Computed values

Compound	Case	Functional	Remark	Result
bare Ru(0001)	HfCl4 adsorbed on a full inhibitor layer of butylsilane (bound by SiH3(nBu) → SiC4H10* + H2; 6.3 per nm²), 1.57 nm² cell, gas at 10 Pa	transition-state theory on r²SCAN+rVV10	not checked against measurements; the reference layer relaxed to a lower form; with estimated vibrations	log10 of the fractional coverage of physisorbed or chemisorbed intact molecules in equilibrium with the gas at 250 °C, not counting reactions -10.0
pristine (100) surface of TiN	reaction [C5HF6O2]* + Mo(CO)6 → [C5HF6O2]Mo(CO)5* + CO at a full inhibitor layer of hexafluoroacetylacetone (enol) (bound by Hhfac → C5HO2F6* + ½ H2; 2.8 per nm²), 1.78 nm² supercell	rev-vdW-DF2//r²SCAN+rVV10	not checked against measurements; from a constrained structure, not a true saddle	E_TS relative to the separated reactants 4.97 eV